The Si–Si complex (SiGa–SiAs) in zinc-blende gallium arsenide (F-43m) (charge 0, atom: As with 1 Si at 2.40 Å and 3 Ga at 2.48 to 2.49 Å, 2.4 Å from the defect) was studied in HSE06 ΔSCF on r2SCAN geometries (remark: such values missed their lab check; one k-point can split like atoms by about 0.3 eV), where its E_B(As 3d) − E_B(As 3d, perfect crystal) equals 0.32 eV.
An As atom (bonded to 1 Ga at 2.41 Å, 1 Al at 2.56 Å and 1 In at 2.69 Å; 4.2 Å from the defect's centre; 0.6 Å into the In0.5Ga0.5As from the interface) at an As dangling bond (backed by one As, one Ga and one In) with S in place of the As (charge -2; 1.0 Å into the In0.5Ga0.5As from the interface) in a stack of As-terminated In0.5Ga0.5As(001) capped with Al2O3 was studied in PBEsol ΔSCF on HSE06 geometries (remark: atoms' shifts narrowly missed their lab check; one small model of the interface; the alloy is an ordered stand-in; includes a wider rearrangement of the stack), where its As 3d binding energy shift with respect to the same atom without the defect equals -1.00 eV, its As 3d core-level shift in the initial-state approximation, with respect to the same atom in the absence of the defect equals -1.04 eV and its final-state (screening) contribution to the As 3d binding energy shift relative to the same atom in the defect-free structure equals 0.04 eV.